{"compound": "O₈RuTaZr₂", "space_group": "Imm2, orthorhombic", "method": "PBE", "remark": "doubtful: it includes the strain energy of another functional's geometry", "mixing energy relative to ZrRuO₄ and ZrTaO₄ in the I41md structure [meV/atom]": -102.3}